## C7Y4 in #14, Al_C center, 2a site at (0, 0, 0)
r2SCAN with HSE06 band edges results
remark: further charges may be stable
number of unpaired spins in charge state +3: 0.00
number of unpaired spins in charge state +2: 1

## spinel In2O4Zn(111) surface in #227, outermost layer a half-occupied layer of In, subsurface Zn
r²SCAN results
WF: 5.5 eV

## Al2MgN4Si in #121, Sc_Mg center, defect formation energy minimized over growth conditions
r2SCAN with HSE06 band edges results
remark: further charges may be stable
midgap formation energy: 0.02 eV

## Ge2Ni(100) surface in #64, outermost layer 2 Ge, subsurface Ni
r²SCAN results
WF: 4.9 eV